DFT results

2H-WSe2 (P63/mmc) with Ta on 12.5% of the W sites (2.0×10²¹ cm⁻³), bulk layered crystal, periodic array of neutral dopants, at the undoped r2SCAN+rVV10 lattice, no spin-orbit coupling; LAK on r2SCAN+rVV10 geometries (remark: not checked against measurements); projection of the CBM state onto Ta 2.3 %; energy of the minority-spin conduction band edge relative to the majority-spin edge 0.016 eV
beta-Ga2O3 (C2/m) containing 3.2×10²¹ tantalum atoms per cubic centimeter in place of 8.33% of its gallium atoms, neutral dopants periodically arranged on sites with 6-fold oxygen coordination, undoped lattice constants from r2SCAN, SOC omitted; TASK on r2SCAN geometries (remark: not checked against measurements; dopant states pin the Fermi level, so the carrier count is an estimate); projection of the CBM state onto Ta 19 %; energy of the minority-spin conduction band edge relative to the majority-spin edge 0.274 eV
heavily doped InGaZnO4 (R3m) in which 3.1×10²¹ tantalum atoms per cm³ replace 25% of the indium atoms, Ga and Zn ordered into separate layers, periodic impurities in the neutral charge state, lattice vectors from r2SCAN before doping, SOC off; LAK on r2SCAN geometries (remark: not checked against measurements); projection of the CBM state onto Ta 6.8 %; energy of the minority-spin conduction band edge relative to the majority-spin edge 0.118 eV